Within HSE06-D3(BJ)//r2SCAN+rVV10, the etch step (*NH)(*O)2SiF + HF(g) + NH3(g) → (*O)2SiF2···*NH2 + NH3(g) (HF adding across the Si-N back bond, with NH3 as the proton's relay; NH in place of one of the site's O neighbours) on hydroxylated (101) surface of α-cristobalite SiO₂ with 4.9 single silanol groups nm⁻² (1.63 nm² supercell) (remark: r2SCAN+rVV10 missed its lab check on barriers; a higher saddle may lie on the way; the saddle covers only a later part of the step) is found to have an intrinsic barrier from the adsorbed state of 0.63 eV, a ΔETS (relative to the separated reactants) of -0.86 eV and a max_(i<j) (Ej − Ei) along the reaction path, including desorption of 1.04 eV.

An O atom (bonded to C, and to 3 Ta of the surface) of intact adsorbed acetic acid on bare Ta(110) (coverage 0.81 per nm²) was studied in PBEsol ΔSCF on r2SCAN+rVV10 geometries (remark: not checked against measurements; at best metastable, as a reacted form is lower), where its O 1s BE shift (after adding the work function of the surface without adsorbates, reference: O attached to C in AcOH vapor) equals -1.04 eV.

Within rev-vdW-DF2, Rh(MeCp)(chd) adsorbed on Rh(100) (chd: 1,3-cyclohexadiene) (remark: an adsorbed state has a lower form, perhaps behind a barrier) is found to have a d_min(C–Rh), adsorbate C to surface Rh of 2.17 Å, a longest Rh-C bond length in the adsorbate of 2.49 Å and a longest carbon-carbon bond length in the adsorbate of 1.54 Å.

Within r2SCAN+rVV10, the reaction HCl(g) → Cl(surface) + 1/2 H2(g) on Cl adsorbed on clean InP(110), coverage 10.9 nm⁻² (1.47 nm² supercell) (remark: this method missed its lab check on metals; a rebuilt layer, which a real surface needn't reach) is found to have an avg. reaction energy, zero to current coverage of -0.81 eV.

Within r2SCAN+rVV10//rev-vdW-DF2, the reaction SiHCl3* → SiCl3* + H* on Si-terminated IrSi(011) (axes b < a < c) precovered with 19.1 Ir per nm² (1.57 nm² cell) (remark: the same calculation in rev-vdW-DF2 missed its lab check on clean surfaces' barriers; it binds differently on the clean surface; further bonds break past the saddle) is found to have a transition-state destabilisation relative to the clean surface, both energies referenced to the gas (positive = less stable) of -0.05 eV.

Within TASK, an O vacancy with added 2 H near the interface of amorphous Al2O3 on SnO(001) (2.7 Å into the SnO from interface 1) (remark: one site in one model; the passivant doesn't stay bonded at the defect; includes a wider rearrangement of the stack; the same calculation in HSE06 missed its lab check) is found to have an Et − Ev (+3/+2), SnO of 0.18 eV.

the aqueous cleavage of the Si-Si bond of SiH2(OH)-SiH3 (a cluster model of silicon) by water (helped by NH3) (3 further explicit waters, etchant at 1 mol/L, associative path) was studied in ωB97M-V/SMD//B3LYP-D4 (remark: this method missed its lab check), where its product complex (PC) electronic energy relative to infinitely separated reactants equals -133.7 kJ/mol.

The etch step Br2(g) → Br (on a further Ge) + Br (on a further Ge), with the surface's Ge-Ge and Ge-Ge parted, and Ge-F formed, and Ge-F parted (the first reaction of Br2 near the Ge-Ge back bond of (*Ge)GeF3; once the site has reacted with 2 F2) on Ge(111) with a full layer of F, one on each top Ge atom (1.25 nm² supercell) was studied in HSE06-D3(BJ)//r2SCAN+rVV10 (remark: not checked against measurements; an adsorbed atom starts beneath the surface), where its pre-reaction adsorption energy, negative for a bound state equals -0.27 eV and its reaction energy with the separated reactants as the zero of energy equals -0.34 eV.